Simulation summary

According to r2SCAN-D4//ωB97X-D3(BJ), the gas-phase dissociative electron attachment e⁻ + HfBr → Hf + Br⁻ (remark: not checked against measurements; an atom's spin-orbit lowering may be too small) has a thermochemical reaction threshold ΔE(0 K) of 1.09 eV. At the r2SCAN-D4//ωB97X-D3(BJ) level, the gas-phase dissociative ionization e⁻ + InMe3(NMe3) → InMe2(NMe3) + CH3⁺ + 2 e⁻ (remark: not checked against measurements) shows a thermochemical reaction threshold ΔE(0 K) of 12.70 eV. According to B2GP-PLYP-D3(BJ)//ωB97X-D3(BJ), the gas-phase ion-pair formation e⁻ + InMeEt → InEt⁺ + CH3⁻ + e⁻ (remark: not checked against measurements) has a thermochemical reaction threshold ΔE(0 K) of 7.98 eV. At the ωB97M-V//ωB97X-D3(BJ) level, the ZrO(OH)⁺ + OH⁻ channel in the electron-impact ion-pair dissociation of gas-phase ZrO(OH)2 (remark: not checked against measurements) shows a thermochemical reaction threshold ΔE(0 K) of 10.22 eV. According to B2GP-PLYP-D3(BJ)//ωB97X-D3(BJ), the gas-phase dissociative electron attachment e⁻ + NbF4(NHMe) → NbF3(NHMe)⁻ + F (remark: not checked against measurements) has a thermochemical reaction threshold ΔE(0 K) of 4.46 eV. At the r2SCAN-D4//ωB97X-D3(BJ) level, HfF4⁻ formation through loss of neutral NH3 in DEA to gaseous HfF4(NH3) (remark: not checked against measurements) shows a thermochemical reaction threshold ΔE(0 K) of 0.57 eV. According to CCSD(T)//ωB97X-D3(BJ), the gas-phase dissociative electron attachment e⁻ + triazole → C2H2N3⁻ (SMILES C1=NC=N[N]1) + H (parent molecule: 1,2,4-triazole) (remark: not checked against measurements) has a thermochemical reaction threshold ΔE(0 K) of 1.24 eV. At the B2GP-PLYP-D3(BJ)//ωB97X-D3(BJ) level, the gas-phase dissociative electron attachment e⁻ + SiH2MeCl → SiH2Me + Cl⁻ (remark: not checked against measurements) shows a thermochemical reaction threshold ΔE(0 K) of 1.23 eV. According to PBE0-D3(BJ)//ωB97X-D3(BJ), the electron-induced cleavage of a free Ru(CO)5 molecule into neutral Ru(CO)4, the CO⁺ fragment ion and 2 outgoing electrons (remark: not checked against measurements) has a thermochemical reaction threshold ΔE(0 K) of 15.42 eV. According to PBE0-D3(BJ)//ωB97X-D3(BJ), the gas-phase ion-pair formation e⁻ + GeMe2Cl → GeMeCl⁺ + CH3⁻ + e⁻ (remark: not checked against measurements) has a thermochemical reaction threshold ΔE(0 K) of 10.51 eV. At the ωB97M-V//ωB97X-D3(BJ) level, the gas-phase dissociative ionization e⁻ + Si(CH2Ph)(OMe)3 → Si(OMe)3⁺ + CH2Ph + 2 e⁻ (remark: not checked against measurements) shows a thermochemical reaction threshold ΔE(0 K) of 9.69 eV. According to ωB97M-V//ωB97X-D3(BJ), F⁻ formation from gaseous SeF5 by electron-induced ion-pair dissociation, leaving SeF4⁺ (remark: not checked against measurements) has a thermochemical reaction threshold ΔE(0 K) of 10.27 eV. At the B2GP-PLYP-D3(BJ)//ωB97X-D3(BJ) level, the gas-phase dissociative electron attachment e⁻ + BiPh → Bi⁻ + Ph (remark: not checked against measurements) shows a thermochemical reaction threshold ΔE(0 K) of 1.30 eV. According to r2SCAN-D4//ωB97X-D3(BJ), the reaction OCH2CF3(g) + e⁻ → CF3⁺(g) + HCHO(g) + 2e⁻ (parent molecule: 2,2,2-trifluoroethoxyl radical) (remark: not checked against measurements) has a thermochemical reaction threshold ΔE(0 K) of 10.00 eV. According to r2SCAN-D4//ωB97X-D3(BJ), dissociative electron attachment to gas-phase GaCl2(NSi2H6) forming NSi2H6⁻ and GaCl2 (remark: not checked against measurements) has a thermochemical reaction threshold ΔE(0 K) of 0.79 eV. At the PBE0-D3(BJ)//ωB97X-D3(BJ) level, the gas-phase ion-pair formation e⁻ + IrBr2 → IrBr⁺ + Br⁻ + e⁻ (remark: not checked against measurements) shows a thermochemical reaction threshold ΔE(0 K) of 9.03 eV. According to PBE0-D3(BJ)//ωB97X-D3(BJ), the dissociative attachment process e + PHCl2 → H⁻ + PCl2 in the gas phase (remark: not checked against measurements) has a thermochemical reaction threshold ΔE(0 K) of 2.32 eV. According to PBE0-D3(BJ)//ωB97X-D3(BJ), dissociative attachment (e + CoBr → Co⁻ + Br, gas phase) (remark: not checked against measurements; the double hybrid and the other functionals disagree) has a thermochemical reaction threshold ΔE(0 K) of 2.52 eV. According to B2GP-PLYP-D3(BJ)//ωB97X-D3(BJ), the gas-phase dissociative electron attachment e⁻ + Nb(NtBu)F2 → NbF2⁻ + NtBu (remark: not checked against measurements) has a thermochemical reaction threshold ΔE(0 K) of 4.48 eV. At the ωB97M-V//ωB97X-D3(BJ) level, the gas-phase dissociative electron attachment e⁻ + SiOCl(OH) → SiCl(OH) + O⁻ (remark: not checked against measurements) shows a thermochemical reaction threshold ΔE(0 K) of 3.95 eV. According to PBE0-D3(BJ)//ωB97X-D3(BJ), the gas-phase EI fragmentation pathway MoI3 + e⁻ → MoI2 + I⁺ + 2e⁻ (remark: not checked against measurements; includes a large, rough spin-orbit shift) has a thermochemical reaction threshold ΔE(0 K) of 12.97 eV. At the PBE0-D3(BJ)//ωB97X-D3(BJ) level, the gas-phase ion-pair formation e⁻ + SiH2Ph → SiH2⁻ + Ph⁺ + e⁻ (remark: not checked against measurements) shows a thermochemical reaction threshold ΔE(0 K) of 10.41 eV. According to B2GP-PLYP-D3(BJ)//ωB97X-D3(BJ), the electron-induced cleavage of a free ZrF(OH)3 molecule into neutral ZrF(OH)2, the OH⁺ fragment ion and 2 outgoing electrons (remark: not checked against measurements) has a thermochemical reaction threshold ΔE(0 K) of 18.38 eV. According to B2GP-PLYP-D3(BJ)//ωB97X-D3(BJ), the gas-phase EI fragmentation GeH2I2 + e⁻ → [GeHI2]⁺ + H + 2e⁻ (remark: not checked against measurements) has a thermochemical reaction threshold ΔE(0 K) of 10.66 eV.